Computed values

compound, space group, system, functional, remark, net spin within the atom's Voronoi cell [electrons]
cubic Y2O3, Ia-3, "Ca on Y's site next to F on O's site, charge -1, spin 1/2, on the Y site with 6 O at a mean 2.28 Å, about C1 symmetry, nucleus: O with 4 Y at 2.21 to 2.28 Å, 2.25 Å from the atom with the most spin", r2SCAN on HSE06 geometries, -, 0.066
rutile tin(IV) oxide, "P4_2/mnm, tetragonal", "gallium–gallium defect pair (GaSn–GaSn), charge -1, spin 1/2, about Cs symmetry, nucleus: Sn with 6 O at 2.06 to 2.09 Å, 4.76 Å from the atom with the most spin, mean of 2 alike", PBEsol on HSE06 geometries, -, 0.000
baddeleyite (zirconium(IV) oxide), -, "lanthanum–vacancy defect pair (LaZr–VO), charge 0, spin 1/2, on the O site with 3 Zr at a mean 2.09 Å, about C1 symmetry, nucleus: La with 7 O at 2.24 to 3.13 Å, part of the defect, 3.38 Å from the atom with the most spin", PBEsol on HSE06 geometries, -, 0.184
anatase titanium(IV) oxide, "I4_1/amd, tetragonal", "manganese at the titanium position (MnTi), charge -1, spin 2, about D2d symmetry, nucleus: Ti with 6 O at 1.92 to 2.02 Å, 3.02 Å from the atom with the most spin, mean of 4 alike", DD-PBE0 on HSE06 geometries, -, 0.012
HfZrO4, Pc, "F on O's site next to La on Zr's site, polar orthorhombic phase, Hf and Zr in alternate (001) planes, charge +1, spin 1/2, on the O site with 2 Hf and 1 Zr at a mean 2.11 Å, about C1 symmetry, nucleus: F with 2 Hf at 2.11 to 2.19 Å and 1 La at 2.47 Å, part of the defect, 3.42 Å from the atom with the most spin", DFT-HSE06, "a lower, rearranged state exists", 0.000
4H-carborundum, -, "aluminum–beryllium defect pair (AlSi–BeSi), 4H polytype, charge 0, spin 1/2, on the hexagonal site of Si and the quasi-cubic site of Si, about Cs symmetry, nucleus: Si with 4 C at 1.87 to 1.91 Å, 1.87 Å from the atom with the most spin, mean of 2 alike", DD-PBE0 on HSE06 geometries, the ground state is unsure; may be spin-contaminated, 0.002
HfO2, Pca21, "Ti on Hf's site next to interstitial H, charge 0, spin 1/2, about C1 symmetry, nucleus: Hf with 7 O at 2.03 to 2.23 Å, 3.89 Å from the atom with the most spin", r2SCAN on HSE06 geometries, the electron may be partly the host's own, 0.004
diamond cubic elemental silicon, "Fd-3m, cubic", "gold–manganese defect pair (Au_Si–Mn_i), charge -1, spin 5/2, about C3v symmetry, nucleus: Mn with 9 Si at 2.50 to 2.76 Å and 1 Au at 2.52 Å, part of the defect and with the most spin", DD-PBE0 on HSE06 geometries, sensitive to the k-mesh, 3.763